* the reaction HCOOH* → HCOO* + H* on Ir(211) precovered with 9.1 CO per nm², 1.09 nm² cell: rev-vdW-DF2 (remark: this method missed its lab check on clean surfaces' barriers) activation barrier from the adsorbed reactant 0.47 eV, reverse activation barrier from the separately adsorbed products 1.01 eV, energy of the transition state less that on the clean surface, both relative to the gas 0.74 eV